{"formula": "Zr6IrPb2", "sg": "P-62m", "xc": "linear response in PBEsol", "electron-phonon coupling λ": 0.77}
{"formula": "ThGeH", "sg": "Cmcm", "xc": "linear response in PBEsol", "electron-phonon coupling λ": 0.52}
{"formula": "KYPd2P2", "sg": "P63/mmc", "xc": "linear response in PBEsol", "electron-phonon coupling λ": 0.71}
{"formula": "PdAg3", "sg": "Pm-3m", "xc": "linear response in PBEsol", "electron-phonon coupling λ": 0.10}
{"formula": "La3PdPt2Sn3", "sg": "P-62m", "xc": "linear response in PBEsol", "electron-phonon coupling λ": 0.24}
{"formula": "TlSe", "sg": "Fm-3m", "xc": "linear response in PBEsol", "electron-phonon coupling λ": 1.12}
{"formula": "ordered Nb3Sn0.25Ge0.75", "sg": "Fm-3", "xc": "linear response in r2SCAN", "electron-phonon coupling λ": 1.70}
{"formula": "LuRuH", "sg": "P4/mmm", "xc": "linear response in PBEsol", "electron-phonon coupling λ": 0.19}
{"formula": "ordered BaAlGe0.5Si0.5", "sg": "Pmm2", "xc": "linear response in PBEsol", "electron-phonon coupling λ": 1.09}
{"formula": "delta′-LiAl3", "sg": "Pm-3m", "xc": "linear response in r2SCAN", "electron-phonon coupling λ": 0.37}
{"formula": "Nb2CN", "sg": "P63/mmc", "xc": "linear response in PBEsol", "electron-phonon coupling λ": 0.64}
{"formula": "AuGa2", "sg": "Fm-3m", "xc": "linear response in PBEsol", "electron-phonon coupling λ": 0.52, "measured": "electron–phonon coupling constant = 0.442 (fluorite, single crystal, by McMillan's formula, from measured Tc, assuming mu* = 0.1)"}
{"formula": "MgNiPdSn", "sg": "F-43m", "xc": "linear response in PBEsol", "electron-phonon coupling λ": 0.43}
{"formula": "BaAl2Ge2", "sg": "I4/mmm", "xc": "linear response in PBEsol", "electron-phonon coupling λ": 0.32}
{"formula": "BaAu", "sg": "Fm-3m", "xc": "linear response in PBEsol", "electron-phonon coupling λ": 0.29}
{"formula": "CaNbN2", "sg": "R-3m", "xc": "linear response in PBEsol", "electron-phonon coupling λ": 1.19}